Simulation summary

formula	space group	system	theory	remark	result
gas-phase dissociative ionization e⁻ + Hdmamp → CH2NMe2⁺ + (CH3)2COH + 2 e⁻	-	parent molecule: 1-dimethylamino-2-methyl-2-propanol	CCSD(T)//ωB97X-D3(BJ)	-	thermodynamic threshold (T = 0 K) 8.79 eV
non-crystalline TiSi2O6	-	one Ar atom	transition-state theory on rev-vdW-DF2 on r²SCAN+rVV10 geometries	not checked against measurements; a learned potential made the glass; uncertain by an order of magnitude or more; a real film may be far more permeable	log10 of the permeation coefficient in mol/(m·s·Pa) (low-pressure limit, 25 °C, median of 5 cells) -38.5; log10 of the permeation coefficient in mol/(m·s·Pa) (low-pressure limit, 200 °C, median of 5 cells) -29.5; log10 of the permeation coefficient in mol/(m·s·Pa) (low-pressure limit, 400 °C, median of 5 cells) -25.0; log10 of the permeation coefficient in mol/(m·s·Pa) (low-pressure limit, 900 °C, median of 5 cells) -20.4
hexagonal lanthanum(III) oxide	-	complex of an Al-for-La substitution and a Sr-for-La substitution, defect charge -1, near-Cs geometry, strictly C1	PBEsol at r²SCAN's lattice	-	interatomic distance d_Al–O from the defect Al, averaged over 4 adjacent O atoms 1.811 Å
BSG (Si30B8O72, B:Si = 4:15)	-	reaction Si-O + NH3 → Si-NH2 + H-O of one molecule with one Si-O bond, typical-bond average, N = 3	r²SCAN+rVV10	this method missed its lab check on reaction energies; the glass is a bond-switching model	energy of the product minus that of the free molecule plus the empty glass 0.89 eV
monoclinic HfO2	P21/c	N on O's site next to a vacancy of O, on the O site with 4 Hf neighbours at a mean 2.20 Å and the O site with 4 Hf neighbours at a mean 2.20 Å, net spin 0 μB at charge -1 and 1 μB at charge -2, in a metastable form at charge -2	HISS	the pair isn't bound at some charges; this method missed its lab check	ε(2-/-) − Ev 6.39 eV; Ec − ε(2-/-) 0.19 eV
gas-phase ligand-exchange reaction ZrCl4 + BBr3 → ZrBrCl3 + BBr2Cl	-	-	r²SCAN-D4//ωB97X-D3(BJ)	not checked against measurements	enthalpy of the singlet transition state for step 2 of 2 relative to the separated reactants at 298 K 3.8 kJ/mol
V_As + F near the Al2O3/In0.5Ga0.5As(001) interface with cation termination	-	d = 7.9 Å into In0.5Ga0.5As, measured from interface 1 (Al2O3 on the upper, cation-terminated (001) face of In0.5Ga0.5As)	r2SCAN	one site in one model; shallow levels aren't counted	equilibrium charge state with EF = E_VBM of In0.5Ga0.5As 2 e; q (EF at In0.5Ga0.5As CBM) 0.00 e
monoclinic (P21/c) ZrO2 with Ba on 6.25% of the cation sites and Nb on 12.5% of the cation sites	-	stress-free, one quasi-random Zr26Nb4Ba2O64 cell	r2SCAN	not checked against measurements	average high-frequency dielectric constant ε∞ 5.00
zirconium orthosilicate	I41/amd	Al-for-Si substitution, spin state with total moment 1 μB for defect charge 0 and 0 μB for defect charge -1	DD-r²SCAN	the same atoms are lower as another defect; such values missed their lab check	vertical emission energy for radiative electron capture at charge state 0 4.84 eV; vertical electron photoionization energy of the defect in charge state -1 7.47 eV; vertical photoluminescence energy for hole capture at charge -1 0.21 eV; vertical absorption energy for exciting a valence band electron to the defect at charge 0 2.84 eV
sinoite (disilicon dinitride oxide)	-	Cr-for-Si substitution, charge -1, spin 3/2, about C1 symmetry, nucleus: Si with 1 O at 1.63 Å and 3 N at 1.67 to 1.74 Å, 3.06 Å from the atom with the most spin	PBEsol on HSE06 geometries	-	Voronoi atomic spin population ρ 0.011 electrons
gallium zinc oxide (amorphous, 1 Ga per 2 Zn)	-	Ga atom (bonded to 4 O; 3.32 Å from the defect) at an O vacancy holding one H (charge +1; as H on metal; the missing O was bonded to 1 Ga and 2 Zn; nearest metals Ga at 1.7 Å, Zn at 1.9 Å, Zn at 3.3 Å, Zn at 3.3 Å and Ga at 3.3 Å)	HSE06 on r²SCAN geometries	such values missed their lab check; a learned potential made the glass	C_Q(⁷¹Ga) -21.4 MHz
Si vacancy decorated with 3 H atoms near the interface of Si3N4 on Si(001)	-	in the silicon, 1.2 Å away from interface 1	HSE06	one site in one model; shallow levels aren't counted; a nearby site is lower; a lower state of another sort isn't counted; includes a wider rearrangement of the stack; its depth differs with its charge	stable charge state at the Si VBM 1 e; charge state of lowest formation energy at the Si conduction band minimum -1 e